First-principles data

## non-crystalline InGaZnO$_4$, O atom (neighbours Zn at 1.91 Å (which has 4 O), Zn at 2.01 Å (5 O), In at 2.18 Å (5 O), In at 2.32 Å (6 O); 1.87 Å from the defect) at an O vacancy holding one H (charge +1; as H on metal; the missing O was bonded to 1 In, 1 Ga and 1 Zn; nearest metals In at 1.9 Å, Ga at 2.3 Å, Zn at 2.4 Å, In at 2.8 Å and In at 3.4 Å)
r²SCAN ΔSCF results
remark: not checked against measurements; a learned potential made the glass; without the cell's charged background, about 0.2 eV higher per unit of positive charge
O 1s BE shift vs. mean O BE of the defect-free film: 0.21 eV

## a-SiO$_2$ with an OH site density of 4.1 sites/nm², reaction [C4H7O2]* + Hf(NMe2)4 → NMe2* + [C4H7O2]Hf(NMe2)3 (Hf(NMe2)4 = tetrakis(dimethylamido)hafnium) at a full inhibitor layer of butanoic acid (bound by nPrCOOH + OH* → C4H7O2* + H2O; 3.4 per nm²), less one molecule per cell,, 10 Pa gas pressure, 1.45 nm² cell
transition-state theory on rev-vdW-DF2//r²SCAN+rVV10 results
remark: not checked against measurements; a higher saddle may lie on the way; an unconfirmed saddle; one patch of a glass that a learned potential made; the slab has a lower form; with estimated vibrations
log10 of the forward rate constant from the adsorbed state (s⁻¹) at 250 °C: 1.0

## clean amorphous Al$_2$O$_3$, bis(ethylcyclopentadienyl)ruthenium adsorbed on a full inhibitor layer of (dimethylamino)trimethylsilane (bound by SiMe3(NMe2) → SiC4H12N* + CH3*; 0.9 per nm²), 1.11 nm² periodic slab model
ωB97M-V//r²SCAN+rVV10 results
remark: not checked against measurements; one patch of a glass that a learned potential made
non-dissociative adsorption energy (negative if bound): -1.39 eV

## adsorbed CH$_3$CH$_2$CH$_2$ on Ru(0001)
optB88-vdW//rev-vdW-DF2 results
remark: the same calculation in rev-vdW-DF2 missed its lab check
E$_{form}$ using CH$_4$ gas and H$_2$ gas as references: 1.39 eV

## monoclinic HfO2 [P21/c], Si on Hf's site next to interstitial N, charge 0, spin 1/2, about C1 symmetry
HSE results
remark: this charge is never the stable one
integrated spin density summed over all Hf sites: 0.02 electrons
integrated spin density summed over all N sites: 0.72 electrons
integrated spin density summed over all O sites: 0.26 electrons
integrated spin density summed over all Si sites: 0.00 electrons

## Si(100) (2×1) reconstructed surface with every dimer atom capped by one H, reaction Si-H* + Mo(PhEt)2 → Si-Mo(PhEt)(PhEt·H)* (Mo(PhEt)2 = bis(ethylbenzene)molybdenum), 1.18 nm² periodic slab model
rev-vdW-DF2//r²SCAN+rVV10 results
remark: not checked against measurements; a structure isn't fully relaxed
reaction energy from the separated reactants to the adsorbed products: 0.09 eV

## the reaction H2O* + F* → HF* + OH* on Mo(321)
RPBE//rev-vdW-DF2 results
remark: not checked against measurements
surface reaction energy ΔE, each adsorbate in its own cell: 0.42 eV

## cleavage of the TiH$_3$–Cl bond in gas-phase TiH$_3$Cl
ωB97M-V//ωB97X-D3(BJ) results
remark: not checked against measurements
D_0: 4.33 eV